## Rh5Ni(110) [P4/mmm], 3.8 Å slab
HSE06 results
remark: doubtful: it includes the strain energy of another functional's geometry
surface energy σ: 2.64 J/m2

## BaNiCu2(11-20) [R3m], 8.3 Å slab
MS0 results
remark: doubtful: it includes the strain energy of another functional's geometry
surface energy σ: 0.89 J/m2